Calculated properties

According to LDA (CP2K, on a learned potential's structure), a (11-23) grain boundary in Ru, second form has a specific resistance of 0.6466 fΩ m².
According to PET-MAD (a learned potential), the (20-21) ruthenium grain boundary containing an interstitial oxygen impurity in cavity 2 has a GB segregation energy E$_{seg}$ per defect of -0.965 eV, a grain boundary energy of 0.179 J m⁻² and a grain boundary excess volume of 0.336 Å.
At the PET-MAD (a learned potential, unrelaxed) level, a-Ti$_{0.50}$(Si,Ge)0.50/Si$_{0.5}$Ge$_{0.5}$ (contact sample 1, dopant: P on Ge, plane 2, site 3, NN: 2 Ge, 2 Si) shows an E$_{seg}$ (bulk → site) of 0.0144 eV.
At the r2SCAN (VASP, relaxed) level, P for Si in the film (site 13, with 6 Ti and 1 Si as neighbours) at a contact of amorphous Ti0.50Si0.50 on Si, sample 8 shows an E$_{seg}$ (bulk → site) of -1.37 eV, an electron barrier height shift of -0.0131 eV and a dopant-induced volume change ΔV of -0.567 Å3.
At the PET-MAD (a learned potential) level, Pb migration along O-Zn-O (Zn substituting for Si⁴⁺) at the Si(110)/SiO$_2$ interface (model D, around site 8, Si-O-Si angles 127° and 136°) shows a formation energy E$_f$ relative to the atom in bulk crystalline Si of -3.76 eV and an activation barrier E$_a$ for the diffusion jump of 2.15 eV.
According to PET-MAD (a learned potential), oxygen on the (0001) face of yttrium subjected to -2.5% strain has an O adsorption energy at 1/4 ML coverage of -7.24 eV, a differential O chemisorption energy (1/4 → 1/2 ML) of -7.10 eV, an oxygen adsorption energy for the coverage step from 1/2 to 1 ML of -7.34 eV and a perpendicular O vibrational frequency at 1/4 ML of 365 cm⁻¹.
According to a tunnelling model on HSE06 (our DFT code, unrelaxed), B_Si at the a-Ti$_{0.50}$Si$_{0.50}$/Si contact (plane 5, site 1, 4 Si neighbours, sample 23) has a log₁₀ of the contact resistance-area product in Ω·cm² of -9.42.
According to LDA (CP2K, unrelaxed, basis: double-ζ polarised), a Σ27(115) grain boundary in Rh with F for its roomy atom and Cl for its tight atom has a specific resistance of 0.6391 fΩ m².
According to r2SCAN (our DFT code, on a learned potential's structure, lead ang: 28), the S-doped Ru (11-23) GB (model 2, interstitial site 1) has a specific resistance of 0.6801 fΩ m².
At the a tunnelling model on r2SCAN (VASP, relaxed) level, S substituting for Si in plane 4 (site 1, 4 Si neighbors) at the a-Ti$_{0.50}$Si$_{0.50}$/Si interface, wide sample 9 shows a log₁₀ of the contact resistance-area product in Ω·cm² of -9.41.
According to PET-MAD (a learned potential), the Mo Σ3(111) GB with two C interstitials (sites 1 and 3) has a GB segregation energy E$_{seg}$ per defect of -1.01 eV, a grain boundary energy of -0.0813 J m⁻² and a grain boundary excess volume of 0.744 Å.
At the PET-MAD (a learned potential, unrelaxed) level, Al at void site 1 (no neighbors) in the film of an a-Ti$_{0.50}$(Si,Ge)0.50/Si$_{0.5}$Ge$_{0.5}$ contact (sample 17) shows an E$_{seg}$ (bulk → site) of 0.566 eV.
At the r2SCAN (CP2K, on a learned potential's structure) level, a Σ9(221) grain boundary in Cu with C in hole 1 and C for its roomy atom and S for its tight atom shows a specific resistance of 1.353 fΩ m².
At the r2SCAN (our DFT code, four layers) level, oxygen on a monolayer of Zn on Pt(111) at -4.5% strain shows an O adsorption energy at 1/4 ML coverage of -2.20 eV, a differential O chemisorption energy (1/4 → 1/2 ML) of -1.53 eV, an oxygen adsorption energy for the coverage step from 1/2 to 1 ML of 0.559 eV, a work function at 1/4 ML relative to the clean surface of 0.77 eV and a perpendicular O vibrational frequency at 1/4 ML of 420 cm⁻¹.
According to PET-MAD (a learned potential, unrelaxed), Se in a void of the film (site 1, with 7 Si as neighbours) at a contact of amorphous Ti0.50Si0.50 on Si, wide sample 9 has an E$_{seg}$ (bulk → site) of 0.925 eV.
At the PET-MAD (a learned potential) level, Cu Σ5(210) GB (×2 cell) + O_i (site 1) + C_i (site 2) shows a GB segregation energy E$_{seg}$ per defect of -0.806 eV, a grain boundary energy of 0.0676 J m⁻² and a grain boundary excess volume of 0.643 Å.
According to r2SCAN (our DFT code, relaxing), Σ9(221) Cu with C_i at GB sites 1 and 3 plus C_Cu at the loose GB site has a GB segregation energy E$_{seg}$ per defect of -1.03 eV, a grain boundary energy of -1.71 J m⁻² and a grain boundary excess volume of 1.15 Å.
According to r2SCAN (our DFT code, four layers), O adsorbed on monolayer Rh on Ir(111) under +2% strain has an O adsorption energy at 1/4 ML coverage of -2.23 eV, a differential O chemisorption energy (1/4 → 1/2 ML) of -1.85 eV and an oxygen adsorption energy for the coverage step from 1/2 to 1 ML of -1.35 eV.
According to PET-MAD (a learned potential, unrelaxed), Ga_Si at the a-Co$_{0.50}$Si$_{0.50}$/Si contact (plane 3, site 1, 4 Si neighbours, sample 3) has an E$_{seg}$ (bulk → site) of 0.127 eV.
According to kinetic Monte Carlo on BEEF-vdW (Quantum ESPRESSO), O-covered Rh(111) prepared by dosing 1.5 L of O$_2$ at 200 K has a θ$_O$ of 0.33 ML.
At the kinetic Monte Carlo on PET-MAD (a learned potential) level, oxygen on a monolayer of Ru on Pt(111), after 14 L of O2 at 400 K shows a θ$_O$ of 0.78 ML.
According to PET-MAD (a learned potential), O$_2$ on an adsorbate-free platinum monolayer supported on the rhenium (0001) surface has an E$_{act}$ (O$_2$ diss.) of 0.00 eV and an energy of dissociative adsorption of O$_2$ of -3.28 eV.
At the PET-MAD (a learned potential, grain ang: 18, relaxed ang: 12) level, a Σ9(221) grain boundary in Mo shows a grain boundary energy of 2.00 J m⁻² and a grain boundary excess volume of 0.200 Å.
According to the mean of r2SCAN and BEEF-vdW, an oxygen adlayer on a Pt(111) slab at +3.3% strain with the second metal layer replaced by Au has an O adsorption energy at 1/4 ML coverage of -1.36 eV, a differential O chemisorption energy (1/4 → 1/2 ML) of -0.792 eV, an oxygen adsorption energy for the coverage step from 1/2 to 1 ML of 0.476 eV, a work function at 1/4 ML relative to the clean surface of -0.07 eV, a perpendicular O vibrational frequency at 1/4 ML of 411 cm⁻¹ and a surface–subsurface layer swap energy with adsorbed O of 0.41 eV per atom.